First-principles data

formula & symmetry & system & theory & remark & calculated band gap [eV] & observed \\
\hline
GaIn$_{3}$NAs$_{3}$ & P1 & - & DFT-r2SCAN & - & 0.0 & - \\
RuTa$_{3}$ & Fm$\bar{3}$m & (110) facet, 6.8 Å slab & TASK & - & 0.0 & - \\
SnBe$_{2}$GeP$_{4}$ & I$\bar{4}$ & (100) facet, 7.9 Å slab & DFT-PBEsol & doubtful: the cells may differ in a second way, such as a distortion that only some of them made, so their differences needn't come from the stated change & 0.0 & - \\
Ca2MgAu & P4/mmm & (110) surface, 7.6 Å film & r2SCAN+SOC & - & 0.0 & - \\
Y$_{4}$LaSe$_{5}$ & R$\bar{3}$m & (11$\bar{2}$0) facet, 4.0 Å slab & HSEsol & - & 0.0 & - \\
NiNbB$_{2}$ & Pnma & (001) facet, 8.1 Å slab & DFT-HSE06 & - & 0.0 & - \\
ZnFeNb$_{2}$ & Cmmm & - & vdW-DF-C09 & - & 0.0 & - \\
Al$_{2}$Pd$_{4}$YCa & P$\bar{6}$m2 & (11$\bar{2}$0) facet, 6.5 Å slab & DFT-HSE06 & - & 0.0 & - \\
CrMoNb$_{6}$ & I4/mmm & (100) facet, 4.5 Å slab & DFT-HSE06 & - & 0.0 & - \\
Ti$_{3}$SiC & Pnma & (001) facet, 5.9 Å slab & HISS & - & 0.0 & - \\
Sb4Se3Te3 & Immm & (010) surface, 9.1 Å film & BLYP & - & 0.0 & bulk Sb2Se1.5Te1.5 (alloy): optical gap 0.09 eV (optical properties) \\
Ca$_{2}$CdAsBi & Cmc2$_{1}$ & (100) facet, 4.5 Å slab & DFT-HSE06 & - & 0.6 & - \\
Cu2Ga4P2SeS3 & C2 & - & DFT-HSE06 & - & 1.5 & - \\
CuSnBi & F-43m & - & BLYP & - & 0.0 & - \\
Zn$_{5}$CdSe$_{4}$TeS & P3 & - & DFT-HSE06 & - & 2.4 & - \\
V3FeN & Cmcm & - & DFT-HSE06 & - & 0.0 & - \\